Calculated properties

Mg$_3$Li$_2$Ge$_2$Se$_8$ (P2$_1$, No. 4) / DFT-r2SCAN / net magnetic moment 0.00 μB/atom
BiAsS$_3$ (P2$_1$/c, No. 14) / r2SCAN+rVV10 / net magnetic moment 0.00 μB/atom
La2MnNbO6 (P21/c) / DFT-r2SCAN / net magnetic moment 0.40 μB/atom
Y$_9$LiC$_6$ (P$\bar{3}$1m, No. 162) / DFT-r2SCAN / net magnetic moment 0.00 μB/atom
In$_2$SiO$_5$ (Pnnm, No. 58) / DFT-HSE06 / net magnetic moment 0.00 μB/atom
Mo$_3$Rh$_2$O$_{12}$ (Pbcn, No. 60) / DFT-r2SCAN / net magnetic moment 0.00 μB/atom
HgPd$_9$Ca$_2$ (P4/mmm, No. 123) / DFT-r2SCAN / net magnetic moment 0.00 μB/atom
In2Ta3HSe6 (P63/mcm) / DFT-PBEsol / net magnetic moment 0.00 μB/atom
ZnSmAsO (R$\bar{3}$m, No. 166) / DFT-r2SCAN (remark: 4f moments left out) / net magnetic moment 0.00 μB/atom
V$_2$Ag$_5$O$_8$ (P$\bar{4}$, No. 81) / DFT-r2SCAN / net magnetic moment 0.06 μB/atom
Sc$_3$GeS$_2$ (Immm, No. 71) / DFT-r2SCAN / net magnetic moment 0.00 μB/atom
LiPd2Al4 (R-3m) / DFT-r2SCAN / net magnetic moment 0.00 μB/atom
Ti$_8$SbSi$_{15}$O$_{47}$F (P1, No. 1) / r2SCANh / net magnetic moment 0.00 μB/atom
AlPd$_2$Mg$_2$ (I4/mmm, No. 139) / DFT-r2SCAN / net magnetic moment 0.00 μB/atom
RhCdSn (Fddd) / DFT-r2SCAN / net magnetic moment 0.00 μB/atom
GeIrO4 (P2/m) / DFT-r2SCAN / net magnetic moment 0.00 μB/atom
FeWSi (Ama2, No. 40) / DFT-r2SCAN / net magnetic moment 0.00 μB/atom
Cu2Th3S7 (P21/c) / DFT-r2SCAN / net magnetic moment 0.00 μB/atom
Sr8Hf3Ge5O24 (I4/mmm) / DFT-r2SCAN / net magnetic moment 0.00 μB/atom
Bi$_4$Y (R$\bar{3}$m, No. 166) / DFT-r2SCAN / net magnetic moment 0.00 μB/atom
AlTi$_4$GeSi$_6$ (P$\bar{1}$, No. 2) / DFT-r2SCAN / net magnetic moment 0.00 μB/atom
ZnCuLiSiS$_4$ (I$\bar{4}$, No. 82) / DFT-HSE06 / net magnetic moment 0.00 μB/atom
Co$_3$B (I4/mcm, No. 140) / DFT-r2SCAN / net magnetic moment 1.09 μB/atom; vs expt.: Co3B (Fe3C type, Pnma): saturation moment per atom = 0.833 μB
CuSbS (Pnma, No. 62) / DFT-r2SCAN / net magnetic moment 0.00 μB/atom